Calculated properties

tetragonal rutile tin dioxide by PBE -> hole eff. mass (directional harmonic avg.) 1.464 m_0
AlN, sheet by PBE -> ⟨dNN⟩ 1.807 Å, height difference Δz between the highest and lowest atoms 0.000 Å, a-axis length 3.129 Å, average of the 3 shortest interatomic distances from the Al site 1.807 Å
Fe₂CoPt₂ (I4mm) by revTPSS -> calculated electronic band gap 0.00 eV
Cs₂SnBr₃I₃ (Fmm2), +3% shear strain between [001] and [010] by HSE06@PBE -> calculated direct band gap 1.075 eV; vs experimental value: unstrained Cs2SnBr3I3 (cubic, Fm-3m): band gap 1.43 eV
Ga4PAs2Sb (Amm2) by PET-OMat-S (machine-learned potential) -> K0 57 GPa
Li₂TaSbO₆ (R3), +1.2% biaxial strain in the (11-20) plane by SevenNet-0 (machine-learned potential) -> E_strain 2.704 meV atom⁻¹, avg. in-plane stress (+ = tension) 3.297 GPa
Ta2Nb2V3N7 (C2/m), +2.4% biaxial strain in the (001) plane by PBEsol -> mean density of states in a window of roughly ±0.4 eV centred on EF 0.612 states/eV per atom, E_strain 12.33 meV atom⁻¹, avg. in-plane stress (+ = tension) 8.021 GPa
In₆ScBN₈ (P4̄2m) by PBEsol (remark: doubtful) -> hole eff. mass (directional harmonic avg.) 1.515 m_0
thorium dioxide (Fm3̄m), +1% biaxial strain in the (001) plane by SevenNet-l3i5 (machine-learned potential) -> E_strain 3.603 meV atom⁻¹, avg. in-plane stress (+ = tension) 3.864 GPa
copper aluminum ditelluride (P3m1), +0.5% biaxial strain in the (0001) plane by PET-MAD-S 1.6+D3(BJ) (machine-learned potential) -> E_strain 0.498 meV atom⁻¹, avg. in-plane stress (+ = tension) 0.573 GPa
ScSi₂NbO₈ (I4̄m2), -2.4% biaxial strain in the (110) plane by r2SCAN -> a-axis length 6.509 Å, c-axis length 5.779 Å, mass density 4.374 g cm⁻³, ⟨dNN⟩ 1.688 Å, minimum first-shell distance around Sc 2.102 Å, d_max from Sc to its first coordination shell 2.255 Å
HfW₂N₃ (P2/m) by PBE (remark: doubtful: it relaxed to a cell whose proportions differ from the given one's by over 8%) -> formation energy from the elements -0.41 eV per atom
Ga₂AlSb₃ (P6₃mc) by r2SCANh -> calculated direct band gap 0.842 eV
TaCrCN (R3m) by PBEsol -> highest spin moment of any atom 1.772 μ_B
Ag2ClI (P3m1) by PBE0 -> calculated direct band gap 2.434 eV
Ba₄AlGa₃Si₄H₄ (P3m1), on the lattice of Sr4AlGa3Si4H4 by HSE06 -> calculated electronic band gap 0.90 eV